crystal; symmetry; method; result
LaY2Ag3F12; P-6; hybrid DFT (HSE06); "calculated minimum vertical gap between the valence and conduction bands 4.75 eV; calculated SOC-corrected band gap 4.56 eV"
Ba2 F7 Tl1; #14; hybrid DFT (HSE06); calculated minimum vertical gap between the valence and conduction bands 5.71 eV